Simulation summary

We ran HSE on GeO2 (space group Cmcm) and found that its theoretical minimum direct energy gap is 3.60 eV, its density is 5.39 g/cm3 and its formation energy ΔEcp relative to the most competing phases is 144 meV per atom. Experiment gives GeO2 (amorphous, vitreous) a density of 3.637 g/cm³ (298 K). Experiment gives GeO2 (rutile, P42/mnm) a band gap of 4.68 eV. We ran r2SCAN+U on Co2SiO4 (cobalt orthosilicate) (space group Pmn21) and found that its formation energy per atom is -2.06 eV atom⁻¹. When Co2SiO4 (Pnma) is measured, the formation enthalpy is -1399 kJ/mol (298 K). We ran r²SCAN on iron oxide (Fe4O5) (space group Cmcm) (remark: the magnetic order is undecided) and found that its magnetic moment per atom is 0.49 μB per atom. We ran r2SCAN+rVV10 on vacancy-ordered double perovskite cesium hafnium bromide (space group Fm-3m) and found that its V/N is 34.7 A^3/atom. We ran r²SCAN on HfTi2Ni9 intermetallic (space group Cmcm) and found that its formation energy per atom is -0.47 eV atom⁻¹. We ran r²SCAN on potassium cobalt sulfide (KCoS2) (space group I-42d) and found that its magnetic moment per atom is 0.00 μB per atom. When lutetium copper titanium oxide (Lu2CuTiO6) (space group P21/c) is calculated with r2SCAN+U, the density is 8.34 g/cm3 and the formation energy ΔEcp relative to the most competing phases is 29 meV per atom. We ran r²SCAN on Ba3MgON2 (space group P4/mmm) and found that its magnetic moment per atom is 0.00 μB per atom. When manganese zirconium chloride (MnZrCl6) (space group R-3) is calculated with r2SCAN+U, the formation energy per atom is -1.89 eV atom⁻¹. When strontium calcium bromide (Sr2CaBr6) (space group P321) is calculated with r2SCAN+rVV10, the magnetic moment per atom is 0.00 μB per atom. We ran r2SCAN+rVV10 on LiVO3 (lithium metavanadate) (space group C2/c) and found that its density is 3.52 g/cm3 and its energy of cohesion is 5.51 eV atom⁻¹. In experiments on LiVO3 (C2/c), the density is 3.0005 g/cm³ (monoclinic). We ran r²SCAN on aluminum phosphide (AlP2) (space group Pa-3) and found that its magnetic moment per atom is 0.00 μB per atom.